DFT results

1. m-hafnia, N interstitial, μ_tot(q = -2) = 1 μB, μ_tot(q = -3) = 0 μB: HSE06 (remark: one charge is never the lowest (negative U); the same atoms are lower as another defect; such values missed their lab check) full width at half maximum of the emission band at 0 K for electron capture at charge -2 0.46 eV
2. diamond cubic silicon (Fd3̄m, cubic), Pt-Na pair (Pt_Si–Naᵢ), μ_tot(q = 0) = 1 μB, μ_tot(q = -1) = 0 μB: HISS (remark: the spin is unsure; such values missed their lab check) full width at half maximum of the emission band at 0 K for electron capture at charge 0 0.12 eV, PL band width W(0 K) for hole capture by the -1 state 0.14 eV